Calculated properties

rev-vdW-DF2 predicts that Ca4Sr2TeSe5 [C2, No. 5] has a computed band gap Eg of 2.06 eV. HSE06 hybrid DFT predicts that NaKCsSb [P-3m1, No. 164] (uniaxial strain ε = -1.5% along [11-20]) has a strain averaged over the two transverse directions of 0.514 %. mBJ gives scheelite-type LaAsO4 a computed band gap Eg of 4.96 eV. BEEF-vdW gives SrBaCs2Cl6 [P4/m, No. 83] an average electron effective mass of 0.46 m_e. r2SCAN+rVV10 gives GaNi4Y [Cmmm, No. 65] a heat of formation of -0.47 eV/atom. TM gives RuTiSi [I4mm, No. 107] a heat of formation of -0.71 eV/atom. GGA-PBEsol predicts that BaMgSn [P4/nmm] has a N(E) within ~0.2 eV of EF of 0.173 states/eV per atom. rev-vdW-DF2 gives Bi3SbO4F4 [Cm, No. 8] (remark: doubtful: it includes the strain energy of another functional's geometry) a heat of formation of -1.98 eV/atom.